orthorhombic TiZnCsOF₅ (Imma, no. 74) by r2SCAN shifted to the HSE06 gap -> refractive index at long wavelengths 1.66, electronic permittivity 2.76, refractive index at 589 nm 1.69, birefringence at long wavelengths 0.247, birefringence at 589 nm 0.288, Abbe number 30
V9Ir (C2/m) by r²SCAN -> formation energy -0.25 eV/atom
RbK3F4 (Cmmm) by r²SCAN -> electron density of states mass 0.53 m_e, effective density of conduction states at 300 K 9.7e+18 per cm³, distance to the next conduction band 1.65 eV, hole mass 5.9 m_e, hole density of states mass 28 m_e, effective density of valence states at 300 K 3.6e+21 per cm³
orthorhombic Zn₁₄AgSc (Amm2, no. 38) by r²SCAN -> width of hyperbolic range 0.00 eV, mean interband ε2 from 800 to 2500 nm 78
Li2ScGaCl6 (R3) by HSE -> computed least direct gap 4.02 eV, computed band gap with spin-orbit coupling 3.89 eV
C18H16O5S (P-1) by r2SCAN+rVV10 -> mean Bader charge (C) 0.19 e, mean Bader charge (H) 0.08 e, mean Bader charge (O) -1.22 e, mean Bader charge (S) 1.32 e
tetragonal ordered Ag₃Ga₀.₅Al₀.₅ (P4/mmm, no. 123) by r²SCAN -> permittivity at 633 nm (ε1) -20, permittivity at 633 nm (ε2) 7.9
monoclinic Bi₅Ca₂Sr₅ (C2/m, no. 12) by r2SCAN+rVV10 -> volume 39.7 Å³/atom